- reaction Ru(C6H6)(tmm)* → Ru(tmm)* + C6H6* on Ru(0001) precovered with 3.1 tmm per nm², 1.59 nm² cell, tmm: trimethylenemethane: optB88-vdW//rev-vdW-DF2 (remark: the same calculation in rev-vdW-DF2 missed its lab check on clean surfaces' barriers; no saddle, and the path may rise further) E_max(proposed path) − E(adsorbed reactant) 4.78 eV, E_max of the proposed path vs. gas-phase reactant 4.06 eV